Calculated properties

Calculations on the 24 Zn atoms in amorphous In-Zn oxide (In:Zn = 2:1) (defect-free, quenched sample 8) with r²SCAN (remark: not checked against measurements; a learned potential made the glass) yield a mean initial-state Zn 1s binding-energy shift (of the 19 bonded to 4 O, relative to the mean of all) of 0.08 eV and a mean initial-state Zn 1s binding-energy shift (of the 5 bonded to 5 O, relative to the mean of all) of -0.29 eV. Calculations on the 24 Zn atoms in amorphous Ga-Zn oxide (Ga:Zn = 2:1) (defect-free, quenched sample 6) with r²SCAN (remark: not checked against measurements; a learned potential made the glass) yield a mean initial-state Zn 1s binding-energy shift (of the 20 bonded to 4 O, relative to the mean of all) of 0.00 eV and a mean initial-state Zn 1s binding-energy shift (of the 3 bonded to 5 O, relative to the mean of all) of 0.04 eV.